According to r²SCAN+rVV10 shifted to the HSE06 gap, the cesium silver bromide Cs₂AgBr₇ [I4/mmm, #139] has a no(589 nm) of 1.20 and a refractive index at 589 nm for light polarized along c of 2.37. According to r²SCAN+U+rVV10 shifted to the HSE06 gap, RbTlNiCl6 [P312] has a no(589 nm) of 1.86 and a refractive index at 589 nm for light polarized along c of 1.80. At the r²SCAN+rVV10 shifted to the HSE06 gap level, C₂₂H₁₂S [P2₁, #4] shows an index of refraction along b at a wavelength of 589 nm of 1.86, a principal refractive index at 589 nm (28° from a) of 2.37 and a principal index of refraction at λ = 589 nm with vibration direction 29° from c of 3.35. At the r²SCAN shifted to the HSE06 gap level, CsNH₂SO₃ [P2₁/c, #14] shows a principal index of refraction at λ = 589 nm with vibration direction 48° from c of 1.57, an index of refraction along b at a wavelength of 589 nm of 1.58 and a principal refractive index at 589 nm (22° from a) of 1.59. At the r²SCAN+rVV10 shifted to the HSE06 gap level, the thallium gold iodide TlAuI₃ [C2/m, #12] shows an index of refraction along b at a wavelength of 589 nm of 2.08, a principal index of refraction at λ = 589 nm with vibration direction 6° from c of 2.19 and a refractive index at 589 nm nearly normal to the bc plane of 2.58. According to r²SCAN shifted to the HSE06 gap+SOC, the cesium barium lead bromide Cs₃BaPb₂Br₉ [P3̄m1, #164] has a no(589 nm) of 1.99 and a refractive index at 589 nm for light polarized along c of 2.00. At the r²SCAN shifted to the HSE06 gap level, the thallium chromium tin sulfide Tl₂Cr₂SnS₆ [P3̄1m, #162] shows a no(589 nm) of 3.35 and a refractive index at 589 nm for light polarized along c of 3.18. At the r²SCAN shifted to the HSE06 gap level, RaBi2F12 [P1] shows a principal index of refraction at λ = 589 nm with vibration direction 27° from c of 1.55, an index of refraction at 589 nm along a principal axis tilted 52° from b of 1.57 and a principal refractive index at 589 nm (46° from a) of 1.58. At the r²SCAN+rVV10 shifted to the HSE06 gap level, K2MgHfSe4 [P2/m] shows an index of refraction along b at a wavelength of 589 nm of 2.50, a principal index of refraction at λ = 589 nm with vibration direction 29° from c of 2.46 and a principal refractive index at 589 nm (12° from a) of 2.73. At the r²SCAN shifted to the HSE06 gap level, In₂Ra₃O₅Br₂ [I4/mmm, #139] shows a no(589 nm) of 2.06 and a refractive index at 589 nm for light polarized along c of 2.03. At the r²SCAN+rVV10 shifted to the HSE06 gap level, the potassium uranium selenide K₅USe₅ [C2/m, #12] shows a principal index of refraction at λ = 589 nm with vibration direction 24° from c of 2.45, a principal refractive index at 589 nm (43° from a) of 2.47 and an index of refraction along b at a wavelength of 589 nm of 2.94. At the r²SCAN+rVV10 shifted to the HSE06 gap level, HgPuI3 [P-1] shows a principal refractive index at 589 nm (23° from a) of 1.77, a principal index of refraction at λ = 589 nm with vibration direction 36° from c of 1.88 and an index of refraction at 589 nm along a principal axis tilted 62° from b of 2.15.